{"compound": "Ti3Nb3Ge2Si", "space_group": "P-62m", "system": "(10-10) surface, film 5.9 angstroms in thickness", "method": "MS-B86bl", "remark": "doubtful: it includes the strain energy of another functional's geometry", "surface energy [J/m²]": 2.36}
{"compound": "Pt6AuCu5", "space_group": "Immm", "system": "(010) surface, film 10.9 angstroms in thickness", "method": "DFT (PBEsol)", "surface energy [J/m²]": 2.25}
{"compound": "Ti8C2N3", "space_group": "C2/m", "system": "(110) surface, 15.3 Å film", "method": "HSE06 hybrid DFT", "remark": "doubtful: it includes the strain energy of another functional's geometry", "surface energy [J/m²]": 2.57}
{"compound": "MgZn3O4", "space_group": "P21/m", "system": "(010) surface, 6.0 Å film", "method": "r2SCAN+D3(BJ)", "surface energy [J/m²]": 2.11}
{"compound": "NbMo2Al8", "space_group": "C2/m", "system": "(100) surface, 4.5 Å film", "method": "SevenNet-0 (machine-learned potential)", "surface energy [J/m²]": 1.59}
{"compound": "CsRhSe2", "space_group": "P-3m1", "system": "(11-20) surface, 7.7 Å film", "method": "vdW-DF2", "surface energy [J/m²]": 0.39}
{"compound": "Bi3SbTe6", "space_group": "P21/m", "system": "(010) surface, film 8.6 angstroms in thickness", "method": "MACE-MPA-0 (machine-learned potential)", "surface energy [J/m²]": 0.23}
{"compound": "Sc4ZrN5", "space_group": "Immm", "system": "(010) surface, 6.7 Å film", "method": "HSE12s", "remark": "doubtful: it includes the strain energy of another functional's geometry", "surface energy [J/m²]": 1.52}
{"compound": "MgMnSi", "space_group": "P4/nmm", "system": "(100) surface, film 5.7 angstroms in thickness", "method": "r2SCAN meta-GGA", "remark": "doubtful", "surface energy [J/m²]": 1.36}
{"compound": "Ti2RuCoSi2", "space_group": "Pmn21", "system": "(100) surface, 7.6 Å film", "method": "HSEsol", "remark": "doubtful: it includes the strain energy of another functional's geometry", "surface energy [J/m²]": 2.89}
{"compound": "IrCo3Ni", "space_group": "R3m", "system": "(11-20) surface, film 5.1 angstroms in thickness", "method": "BEEF-vdW", "remark": "doubtful: it includes the strain energy of another functional's geometry", "surface energy [J/m²]": 2.40}
{"compound": "Ta5Ru", "space_group": "C2/m", "system": "(110) surface, 9.2 Å film", "method": "r2SCAN meta-GGA", "surface energy [J/m²]": 3.03}